Simulation summary

Sn2Ca5 (space group #72); DFT-r2SCAN; average Ca Bader charge 1.11 e; average Sn Bader charge -2.77 e
Ti4AsPN2 (space group #187); DFT-r2SCAN; atomic volume 12.5 Å^3/atom